First-principles data

Mo2 Pd1 Pt7 W2 (space group Pmm2, No. 25) by mBEEF (remark: doubtful: it includes the strain energy of another functional's geometry) -> ΔE_mix vs. Pmmn MoWPt4 and Pmmn MoWPd4 -5.241 meV/atom